First-principles data

With HISS, we obtain for a (100) film of LaIr2Al2 (about 8 Å thick (on the ordered crystal's own axes)) a WF of 4.0 eV.
Calculations on the (100) facet of Y2IrSi2 in P4/mbm, #127 (film 6.4 angstroms in thickness) with r2SCAN+SOC yield a WF of 3.4 eV.
With DFT-r2SCAN, we obtain for the (100) facet of AuSn in Pnma, #62 (film 17.3 angstroms in thickness) a WF of 4.4 eV.
With DFT-r2SCAN, we obtain for the (100) facet of LaCuGa3 in I4mm, #107 (film 4.2 angstroms in thickness) a WF of 4.0 eV.
With MVS, we obtain for the (101) facet of TiHg in P4/mmm, #123 (film 14.4 angstroms in thickness) a WF of 4.4 eV.
Calculations on the (10-10) facet of La3AuAl3Si2 in P-62m, #189 (film 18.7 angstroms in thickness) with DFT-HSE06 yield a WF of 2.4 eV.
Calculations on the (101) surface of MgSc2Ge2 in P4/mbm (12.0 Å film) with DFT-r2SCAN yield a WF of 3.5 eV.
Calculations on the (100) facet of Nb2WSi2 in P4/mbm, #127 (film 13.1 angstroms in thickness) with r2SCAN+SOC yield a WF of 4.4 eV.
Calculations on the (100) surface of TiPdNiAu in I-4m2 (7.7 Å film) with DFT-r2SCAN yield a WF of 4.5 eV.
Calculations on the (10-11) facet of VMo6 in R-3m, #166 (film 11.2 angstroms in thickness) with DFT (LDA) yield a WF of 4.3 eV.
With DFT-HSE06, we obtain for the (001) facet of Pd8AuSn2 in Immm, #71 (film 12.0 angstroms in thickness) a WF of 4.8 eV.
Calculations on the (101) facet of NbW3Mo2 in P4/mmm, #123 (film 12.0 angstroms in thickness) with DFT-r2SCAN yield a WF of 4.0 eV.
Calculations on the (010) facet of Mg2ZnSi in Amm2, #38 (film 7.8 angstroms in thickness) with DFT-r2SCAN yield a WF of 4.1 eV.
With DFT-r2SCAN, we obtain for the (110) facet of Ti2NbCN2 in I4mm, #107 (film 6.4 angstroms in thickness) a WF of 3.0 eV.
With optPBE-vdW, we obtain for the (100) facet of Ti2W2CN in I-4m2, #119 (film 8.4 angstroms in thickness) a WF of 4.1 eV.
With HISS, we obtain for the (100) facet of FeCoHfSi2 in I-4m2, #119 (film 5.6 angstroms in thickness) a WF of 4.7 eV.
Calculations on the (10-11) surface of Sc4S in R-3m (11.7 Å film) with HSE12s yield a WF of 2.7 eV.
Calculations on the (101) facet of TaSn2 in I4/mcm, #140 (film 6.5 angstroms in thickness) with DFT-r2SCAN (remark: doubtful: the cells may differ in a second way, such as a distortion that only some of them made, so their differences needn't come from the stated change) yield a WF of 4.3 eV.
With DFT-PBEsol, we obtain for the (110) facet of Co4PtAl5 in P4/mmm, #123 (film 5.9 angstroms in thickness) a WF of 4.9 eV.
With BEEF-vdW, we obtain for the (100) facet of Sr3Cu2Ga7 in C2/m, #12 (film 13.7 angstroms in thickness) a WF of 3.3 eV.
With DFT-HSE06, we obtain for the (10-10) facet of CaCu2Ge in P63/mmc, #194 (film 7.1 angstroms in thickness) a WF of 3.2 eV.
Calculations on the (010) facet of NbPd2 in Immm, #71 (film 9.8 angstroms in thickness) with TASK yield a WF of 3.8 eV.
Calculations on the (11-20) facet of PdNi3In6 in P3m1, #156 (film 4.4 angstroms in thickness) with DFT-HSE06 yield a WF of 4.3 eV.
Calculations on the (001) facet of NiSb2 in Pa-3, #205 (film 6.2 angstroms in thickness) with DFT-PBEsol yield a WF of 4.4 eV.
With DFT-r2SCAN, we obtain for the (001) facet of La3Ni3Ge2 in Cmcm, #63 (film 7.9 angstroms in thickness) a WF of 3.2 eV.
Calculations on the (110) facet of cubic CaAuBi (film 14.5 angstroms in thickness) with DFT-PBEsol yield a WF of 3.5 eV.
Calculations on the (10-10) surface of Ba2NF in R-3m (5.7 Å film) with DFT-r2SCAN yield a WF of 1.9 eV.
Calculations on the (110) facet of MnCoGa in I4mm, #107 (film 8.3 angstroms in thickness) with HSEsol (remark: doubtful: the run may have ended in a false, metastable or unconverged electronic or spin state) yield a WF of 4.8 eV.
With DFT-PBEsol, we obtain for the (110) surface of Rb2Pt3S4 in Fmmm (8.3 Å film) a WF of 4.3 eV.
With DFT-r2SCAN, we obtain for a (010) film of InPd4Sb3 (about 11 Å thick (on the ordered crystal's own axes)) (remark: doubtful: this method may have relaxed the cell to another structure than the given one) a WF of 5.0 eV.
With r2SCAN+SOC, we obtain for the (110) facet of Ba8CuGa2 in C2/m, #12 (film 10.8 angstroms in thickness) a WF of 2.3 eV.
With HSE03, we obtain for the (100) surface of GdCu2Ge2 in I4/mmm (4.0 Å film) a WF of 4.3 eV.